Computed values

optB88-vdW//r2SCAN+rVV10 run on clean tungsten (110) surface, reaction Si2Cl6 → Si(SiCl3)Cl2* + Cl* at a full inhibitor layer of aniline (bound by aniline → C6H6N* + ½ H2; 2.0 per nm²), simulation cell cross-section 1.48 nm² (remark: not checked against measurements; from a constrained structure, not a true saddle; other bonds change too) finished: saddle-point energy relative to the isolated reactants = -2.03 eV, activation barrier relative to the adsorbed state = 0.13 eV, shift of the transition-state energy by the inhibitor, inhibited less uninhibited surface, each at its best site = -1.46 eV
optB88-vdW//r2SCAN+rVV10 run on amorphous SiO2 with 4.1 OH per nm², reaction [C4H9O3P]H* + MoOCl4 → [C4H9O3P]MoOCl3* + HCl at a full inhibitor layer of butylphosphonic acid (bound by BuPO3H2 + OH* → PC4H10O3* + H2O; 3.4 per nm²), 1.45 nm² cell (remark: not checked against measurements; an unconfirmed saddle; one patch of a glass that a learned potential made; the slab has a lower form) finished: saddle-point energy relative to the isolated reactants = 0.03 eV, activation barrier relative to the adsorbed state = 1.04 eV
optB88-vdW//r2SCAN+rVV10 run on clean molybdenum (110) surface, reaction Ru(tmm)(CO)3 → C7H5O3Ru* + H* (by C-H scission; Ru(tmm)(CO)3 = tricarbonyl(trimethylenemethane)ruthenium) at a full inhibitor layer of acetylacetone (enol) (bound by Hacac → C5H7O2* + ½ H2; 3.3 per nm²), simulation cell cross-section 1.54 nm² (remark: not checked against measurements) finished: saddle-point energy relative to the isolated reactants = 2.61 eV, activation barrier relative to the adsorbed state = 3.26 eV, shift of the transition-state energy by the inhibitor, inhibited less uninhibited surface, each at its best site = 6.89 eV, ΔE_r for forming the adsorbed products from the non-interacting reactants = 1.74 eV
rev-vdW-DF2//r2SCAN+rVV10 run on bare TiN(100) surface, reaction RuO4 → RuO3* + O* at a full inhibitor layer of thiophene (bound by thiophene → C4H3S* + ½ H2; 3.9 per nm²), less one molecule per cell,, simulation cell cross-section 1.78 nm² (remark: not checked against measurements; an unconfirmed saddle; its electronic state is in doubt; other bonds change too) finished: saddle-point energy relative to the isolated reactants = -5.01 eV, shift of the transition-state energy by the inhibitor, inhibited less uninhibited surface, each at its best site = 0.61 eV
r2SCAN+rVV10 run on clean ruthenium (0001) surface, reaction HfCp(OMe)3 → Hf(C5H5)(OMe)2* + OMe* (HfCp(OMe)3 = (cyclopentadienyl)trimethoxohafnium) at a full inhibitor layer of (dimethylamino)trimethylsilane (bound by SiMe3(NMe2) → SiC5H14N* + ½ H2; 1.9 per nm²), simulation cell cross-section 1.57 nm² (remark: not checked against measurements; from a constrained structure, not a true saddle; the inhibitors move aside, over an unknown barrier) finished: saddle-point energy relative to the isolated reactants = -0.52 eV, shift of the transition-state energy by the inhibitor, inhibited less uninhibited surface, each at its best site = 1.92 eV
r2SCAN+rVV10 run on amorphous MoO3, OH coverage 4.1 nm⁻² (native MoOx model), reaction MoCl5 → MoCl4* + Cl* at a full inhibitor layer of 3-hexyne (bound by hexyne + H* → C6H11*; 2.7 per nm²), simulation cell cross-section 1.46 nm² (remark: not checked against measurements; an unconfirmed saddle; may be too low, as electrons probably enter the slab's coarsely sampled conduction band; one patch of a glass that a learned potential made) finished: saddle-point energy relative to the isolated reactants = -0.95 eV, shift of the transition-state energy by the inhibitor, inhibited less uninhibited surface, each at its best site = -0.18 eV
rev-vdW-DF2//r2SCAN+rVV10 run on a-Si3N4 with 4.3 NH2/nm² and 4.3 NH/nm², reaction N-H* + HfCl4 → N-HfCl3* + HCl at a full inhibitor layer of trichloro(propyl)silane (bound by Si(nPr)Cl3 + H* → SiC3H7Cl2* + HCl; 2.6 per nm²), less one molecule per cell,, simulation cell cross-section 1.16 nm² (remark: not checked against measurements; an unconfirmed saddle; its edge-sharing tetrahedra may be unusually reactive; one patch of a glass that a learned potential made; the slab has a lower form) finished: saddle-point energy relative to the isolated reactants = 1.19 eV, activation barrier relative to the adsorbed state = 1.62 eV, shift of the transition-state energy by the inhibitor, inhibited less uninhibited surface, each at its best site = 2.25 eV
r2SCAN+rVV10 run on amorphous GeO2, reaction Ge-O + HF → Ge-F + H-O of one molecule with one Ge-O bond, at one 1.76 Å bond picked as typical, with the attacked Ge bonded to O at 1.75, O at 1.76, O at 1.77 and O at 1.77 Å, and the leaving O to 2 Ge at an angle of 126° to the bond (remark: barely checked against measurements; a learned potential made the glass; probably about 0.2 eV too low, to judge by coupled cluster on molecules; the attacked bond doesn't fully break) finished: TS energy (relative to the isolated molecule and bare glass) = 0.39 eV, energy barrier relative to the most stable pre-reaction complex at the bond = 1.01 eV